MS-PBEl run on BiPd8Pt2 in P-1, neutral missing platinum atom (VPt), 33-atom cell, from the pure elements (remark: doubtful: it includes the strain energy of another functional's geometry) finished: formation energy E_f = 1.47 eV
HSEsol run on Cl2LiRb(100) surface in Cmcm, 4.1 Å film finished: calculated electronic band gap = 5.97 eV
HSE06 run on MgS2Te2Zn3 in Pm finished: average electron effective mass = 0.18 m_0
PET-OMAD-S (machine-learned potential) run on Cd2SSe3Sn in P1 finished: volume = 27.0 Å3/atom